Calculated properties

## Pt2Pd2GeSi in Cm, No. 8, -2.4% uniaxial strain parallel to [010]
r2SCAN meta-GGA results
atomic volume: 15.9 Å³/atom

## Ga2BAs3 in P3m1, No. 156, ε_biax = -1% in the (0001) plane
DFT (PBE) results
atomic volume: 20.3 Å³/atom